Calculated properties

## reaction 2 Ni(tmeda)Cl2(g) + 7 Al(C2H5)3(g) → Ni2Al3(s) + 4 Al(C2H5)2Cl(g) + 2 tmeda(g) + 13 C2H4(g) + 13/2 H2(g), tmeda: tetramethylethylenediamine
rev-vdW-DF2 results
remark: this method missed its lab check, putting depositions too far uphill
electronic energy of reaction: 4.85 eV
free energy change of the reaction at 200 °C, 1 bar of each gas: -7.66 eV
free energy change of the reaction at 300 °C, 1 bar of each gas: -9.84 eV
free energy change of the reaction at 400 °C, 1 bar of each gas: -12.01 eV

## amorphous indium zinc oxide with an atomic In:Zn ratio of 1:2, O atom (neighbours Zn at 1.98 Å (which has 4 O), Zn at 2.09 Å (4 O), In at 2.10 Å (4 O), Zn at 2.13 Å (3 O); 2.38 Å from the defect) at an O vacancy with one H 2.5 Å away (charge -1; as H on metal; the missing O was bonded to 1 In and 3 Zn; the metals nearest to the vacant site are In at 1.6 Å, Zn at 1.8 Å, Zn at 1.8 Å, Zn at 2.1 Å and In at 3.4 Å)
r2SCAN results
remark: not checked against measurements; a learned potential made the glass; it may ionize in a larger cell; metals trap two of the electrons, and in HSE06 such forms are almost never as stable as charge +1; without the cell's charged background, about 0.2 eV higher per unit of positive charge; with the core hole its sign may differ
initial-state oxygen 1s core-electron binding energy minus its mean value in the film without defects: 0.28 eV
initial-state contribution to the O 1s binding energy shift, referenced to the same atom with no defect present: 0.31 eV

## bare tetragonal W2N(001), of the β-Mo2N type, ordered monolayer of the thiol C18H38S (R-SH → RS* + ½ H2, R = octadecyl), 3.64 molecules per nm², 2 per cell
rev-vdW-DF2 results
remark: not checked against measurements; the uncoated surface has a lower, rebuilt form
energy change per molecule on reaction of the gas with the uncoated surface (negative if energy is released): -3.75 eV
reaction energy per unit area relative to the uncoated surface and gas-phase molecules (negative = favorable): -13.7 eV/nm²

## amorphous In2O3, In atom (bonded to 4 O at 2.06 to 2.14 Å), defect-free, quenched sample 6
r2SCAN results
remark: such values missed their lab check, which had only other elements; a learned potential made the glass
QCC C_Q for In-115: 237 MHz
quadrupole asymmetry parameter η: 0.34

## amorphous SiO2 with 2.1 OSiMe3 and 2.1 OH per nm², etch step (*O)3Si(OH) + HF(g) + H2O(g) → (*O)2SiF(OH) + *OH + H2O(g) (HF breaking the Si-O back bond, with H2O as the proton's relay), at the Si that starts bonded to O at 1.60, O at 1.61, O at 1.62 and O at 1.65 Å, whose 1.61 Å bond breaks, 1.45 nm² cell
HSE06-D3(BJ)//r2SCAN+rVV10 with a CCSD(T) cluster correction results
remark: not checked against measurements; one patch of a glass that a learned potential made; one site of one small amorphous model
energy of co-adsorption of both molecules prior to reaction (exothermic negative): -0.99 eV
reaction energy from separated reactants to separated products: 0.87 eV

## unterminated amorphous Al2O3, one impact of a neutral 15 eV Ar atom, θin = 0°, aimed 0.1 Å from the topmost atom, here O, along a line 0.10 Å from O in the top level and 1.49 Å from Al 0.5 Å below the top level, surface at 0 K, at peak projectile force
r2SCAN molecular dynamics results
remark: one trajectory, not a mean; a learned potential made the glass
total force on the impinging particle: 16.1 eV/Å
nearest-neighbour projectile–O separation dNN: 1.78 Å
signed depth of the projectile from the uppermost host atom (positive downward): -1.54 Å

## SiO2/Si(001), Si atom (bonded to 1 Br at 2.22 Å and 3 Si at 2.32 to 2.40 Å; bonded to the added Br; 0.9 Å into the Si from the interface) at a Si dangling bond (backed by three Si, a model of the Pb1 centre) with added Br (charge 0; at the interface) in a stack
r2SCAN ΔSCF on HSE06 geometries results
remark: atoms' shifts narrowly missed their lab check; one small model of the interface; the frozen core made Si's shifts 12% too large in test molecules
Si 2p binding energy minus its mean over interior atoms of the silicon without the defect: 0.81 eV

## free-standing (101)-oriented anatase TiO2 film (I41/amd, 6 cation layers thick), 2×1, no adsorbates, 1 La_Ti + 1 F_O / 39 Å², dopants in the outermost cation layer
r2SCAN+rVV10 results
remark: not checked against measurements
minimum La–F distance: 2.27 Å
mean change in the vectors of bonds distant from the dopant sites: 0.01 Å